Calculated properties

| Formula | Method | Vertical offset of In above the highest atoms of the clean substrate [Å] | off-site relaxation distance of indium [Å] | Distance between In and the closest Si atom [Å] | Distance between In and the closest Mo atom [Å] | net Bader charge of In [e] | Maximum host-atom displacement [Å] |
|---|---|---|---|---|---|---|---|
| indium replacing one molybdenum atom 2.3 Å below the tetragonal MoSi2(110) surface terminated by molybdenum and silicon | rev-vdW-DF2 | -1.78 | 0.53 | 2.73 | 2.87 | 0.39 | 0.73 |